[PBEsol] PbCaRuO4 in I4mm: density = 7.521 g/cm³, mean distance to the nearest neighbour = 2.068 Å, lattice constant a = 3.811 Å, lattice constant c = 12.54 Å, mean distance from the Pb site to its first shell of neighbours = 2.239 Å
[GFN1-xTB (tight binding)] SnGeSi4 in P-1, ε_[010] = -1.5%, uniaxial: volume = 23.6 Å³ per atom
[PBEsol] HfTiSi2 in P21/m: lattice constant a = 5.098 Å, lattice constant b = 3.685 Å, lattice constant c = 6.674 Å, density = 7.486 g/cm³, mean distance to the nearest neighbour = 2.516 Å, β of the conventional cell = 91.03 °
[PBE+D3(BJ)+SOC] Sn3CGe2 in I-4m2: density of states within about 0.2 eV of the Fermi level = 0.150 states/eV per atom
[r²SCAN] MgSiN2 in P-6m2: density of states within about 0.2 eV of the Fermi level = 0.526 states/eV per atom, mean Fermi velocity = 2.046 10⁵ m/s
[PET-OMAD-S (machine-learned potential)] Pt4GeSi3 in Pm: lowest optical phonon at the zone centre (negative if imaginary) = 11.78 cm⁻¹
[PBEsol] CoAg in R-3m, ferromagnetic (10-11) planes stacked antiferromagnetically: density = 10.14 g/cm³, mean distance to the nearest neighbour = 2.627 Å
[r²SCAN] Re2CuGa in P4/mmm: energy of formation = 0.44 eV per atom